Crystal, Symmetry, Method, Density ρ [g/cc], Energy above the lowest-energy combination of other phases [meV atom⁻¹], Atomization energy per atom [eV/atom]
hexagonal Al3C3Y, P6_3/mmc, r2SCAN+rVV10, 3.92, -82, 5.98